Calculated properties

With r2SCAN, we obtain for Ag2BiSbSe4 in I-4m2 an electric field gradient Vzz at Bi of -3.70 ×10²¹ V/m², a ηQ(Bi) of 0.00, a magnitude of e²qQ/h at the Bi site of 37.7 MHz, a highest pure quadrupole resonance frequency of bismuth of 6.28 MHz, an electric field gradient Vzz at Sb of 3.52 ×10²¹ V/m² and a ηQ(Sb) of 0.00. Calculations on Ta4Nb5Pt2 in C2/m with r2SCAN yield an electric field gradient Vzz at Pt of 26.5 ×10²¹ V/m² and a ηQ(Pt) of 0.13. Calculations on Nb3Co4Ga2 in P-3m1 with r2SCAN + spin-orbit coupling yield a magnetocrystalline anisotropy K of -0.27 MJ/m³ and a MCA energy of -0.052 meV per magnetic atom. With r2SCAN + spin-orbit coupling, we obtain for MnTe2O5 in Pbcn a magnetocrystalline anisotropy K of 0.15 MJ/m³. Calculations on Cs5Np2F12 in C2/m with r2SCAN yield an E_hull of 13 meV atom⁻¹. Calculations on KHgCdF6 in P312 with HSE06 yield a largest unsigned sphere-projected magnetic moment among mercury sites of 0.33 Bohr magnetons and a largest unsigned sphere-projected magnetic moment among fluorine sites of 0.18 Bohr magnetons. Calculations on Ti5FeSb3 in P63/mcm with r2SCAN + spin-orbit coupling yield an orbital moment per Fe atom (M ∥ a) of 0.043 Bohr magnetons. Calculations on monoclinic gallium sesquisulfide in Cc with r2SCAN yield a root-mean-square displacement of Ga along one axis at 0 K of 0.044 Å and a root-mean-square displacement of S along one axis at 0 K of 0.053 Å. With r2SCAN, we obtain for Rb3AuF7 in P4/mbm an electric field gradient Vzz at Au of 32.7 ×10²¹ V/m², a ηQ(Au) of 0.12, a magnitude of e²qQ/h at the Au site of 432 MHz and a highest pure quadrupole resonance frequency of gold of 217 MHz. Calculations on Sr2PtIrO6 in C2/m with r2SCAN yield a magnitude of e²qQ/h at the Ir site of 416 MHz and a highest pure quadrupole resonance frequency of iridium of 208 MHz. With r2SCAN+rVV10, we obtain for K8Br4Cl3 in C2/m a net spin moment of 0.00 μB per atom. With r2SCAN with HSE06 band edges, we obtain for Ti on Al's site in AgAlO2 in Pna21 (in equilibrium with the phases into which the crystal would decompose) (remark: further charges may be stable) an energy of formation for net charge +1 with the electron chemical potential at the VBM of -0.96 eV and an energy of formation for net charge 0 with the electron chemical potential at the VBM of 1.36 eV. Calculations on thallium(I) arsenate (Tl3AsO4) in P63 with r2SCAN yield a root-mean-square displacement of Tl along one axis at 0 K of 0.044 Å, a root-mean-square displacement of As along one axis at 0 K of 0.042 Å and a root-mean-square displacement of O along one axis at 0 K of 0.070 Å. With r2SCAN + spin-orbit coupling, we obtain for TiFeCo2Ir2Al2 in P-4m2 an orbital moment per Co atom (M ∥ a) of 0.021 Bohr magnetons and an orbital moment per Ir atom (M ∥ a) of 0.018 Bohr magnetons. Calculations on CsHgF4 in C2/c with r2SCAN yield a magnitude of e²qQ/h at the Hg site of 145 MHz and a highest pure quadrupole resonance frequency of mercury of 79.1 MHz. With r2SCAN, we obtain for NpPt6B2 in P6/mmm an electric field gradient Vzz at Pt of 17.4 ×10²¹ V/m², a ηQ(Pt) of 0.09, an electric field gradient Vzz at B of -0.12 ×10²¹ V/m², a magnitude of e²qQ/h at the B site of 0.114 MHz and a highest pure quadrupole resonance frequency of boron of 0.057 MHz. With r2SCAN, we obtain for HgIr(PO4)2 in C2/m an electric field gradient Vzz at Hg of -49.0 ×10²¹ V/m², a ηQ(Hg) of 0.35, a magnitude of e²qQ/h at the Hg site of 458 MHz, a highest pure quadrupole resonance frequency of mercury of 234 MHz, an electric field gradient Vzz at Ir of -18.9 ×10²¹ V/m² and a ηQ(Ir) of 0.15. With HSE06 + spin-orbit coupling, we obtain for SrLa4ON4 in I4/m an undoped conductivity σ divided by scattering time τ at 600 K of 4.3e-05 ×10¹⁸ per Ω m s and an undoped conductivity σ divided by scattering time τ at 900 K of 0.0056 ×10¹⁸ per Ω m s. With DD-RSH-CAM, we obtain for Li_Sr in ordered Sr0.25Ca0.75O in Pm-3m (remark: further charges may be stable) a transition level ε(+1/0) measured from the VBM of 1.66 eV and a transition level ε(+1/0) measured down from the CBM of 5.10 eV. With r2SCAN with HSE06 band edges, we obtain for Ca_i in ordered Sr0.75Ca0.25O in Cmmm (at the allowed chemical potentials that minimize its formation energy) (remark: further charges may be stable) a formation energy with the Fermi level at midgap of 1.70 eV. Calculations on Gd_Li in LiBeN in P21/c (at the allowed chemical potentials that minimize its formation energy) with r2SCAN with HSE06 band edges (remark: further charges may be stable) yield a formation energy with the Fermi level at midgap of 1.49 eV. Calculations on free carriers (electrons) in WMo2Te4Se2 in P3m1 with HSE06 + spin-orbit coupling yield a peak τ-scaled power factor σS²/τ at 600 K under the constraint abs(S) ≥ 100 μV K⁻¹ of 10 ×10¹⁰ W/(m K² s) and a peak τ-scaled power factor σS²/τ at 900 K under the constraint abs(S) ≥ 100 μV K⁻¹ of 15 ×10¹⁰ W/(m K² s). Calculations on Hf3Fe2Ag in P4/mmm with r2SCAN yield a magnon band width of 399 meV, a maximum magnon velocity v_max of 29 km/s and a minimum spin-wave velocity of 22 km/s. Calculations on MnRh5Zn2 in I4/mmm with r2SCAN + spin-orbit coupling yield a m_orb(Mn) for M ∥ [0 1 0.30] of 0.022 Bohr magnetons and a m_orb(Mn) for M ∥ [0 4 −1] of 0.024 Bohr magnetons. Calculations on Va_Se in stannite Ag2CdGeSe4 with HSE06 yield a transition level ε(+2/0) measured from the VBM of 0.22 eV and a transition level ε(+2/0) measured down from the CBM of 0.66 eV. With r2SCAN+U, we obtain for CuV6O15 in P1 a Young's modulus of 119 GPa and a universal anisotropy index A^U of 0.70. Calculations on interstitial Zn in MgZn2O3 in Imm2 (in the growth that favours it most) with r2SCAN with HSE06 band edges (remark: further charges may be stable) yield an energy of formation for net charge +1 with the electron chemical potential at the VBM of 1.13 eV. Calculations on O_i in Ba4Nb2O9 in P63/m (at the allowed chemical potentials that minimize its formation energy) with r2SCAN with HSE06 band edges (remark: further charges may be stable) yield a formation energy with the Fermi level at midgap of 0.66 eV. Calculations on the Mössbauer hyperfine parameters of 197Au in Pd5Pt2Au2 in P-1 with r2SCAN yield an Au Mössbauer ΔEQ of 0.11 mm/s, an electric field gradient Vzz at Au of 0.91 ×10²¹ V/m² and a ηQ(Au) of 0.96. With r2SCAN with HSE06 band edges, we obtain for F_O in Ba2BiSbO6 in C2/m (8j site at (0.03, 0.27, 0.3)) a transition level ε(+1/−1) measured down from the CBM of 0.46 eV. Calculations on holes in Sr4Cu2O7 in P21/c with r2SCAN + spin-orbit coupling (remark: The undoped crystal's own electrons and holes change the coefficient by 10 μV/K or more up to 10¹⁹ per cm³ at 900 K, and the second set's often at heavier doping and lower temperature too. Those values hang on the gap, and on giving electrons and holes the same relaxation time. r2SCAN usually makes a gap too narrow) yield a maximum S²σ/τ at room temperature of 7.5 ×10¹⁰ W/(m K² s), a maximum S²σ/τ at 600 K of 11 ×10¹⁰ W/(m K² s) and a maximum S²σ/τ at 900 K of 13 ×10¹⁰ W/(m K² s). Calculations on VNi5Pd2 in Pbam with r2SCAN + spin-orbit coupling yield a magnetocrystalline anisotropy K of 0.46 MJ/m³, a MCA energy of 0.045 meV per magnetic atom, an anisotropy field Ba of 5.0 T, a magnetic hardness parameter κ of 3.30 and a theoretical maximum energy product of 10 kJ/m³.